First-principles data

With PBEsol+D3(BJ), we obtain for La2HFCl4 (space group C2/m) (remark: doubtful: it includes the strain energy of another functional's geometry) an energy of mixing ΔE_mix (reference states: LaHCl2 and LaFCl2, both in space group P63/mmc) of 3.893 meV per atom.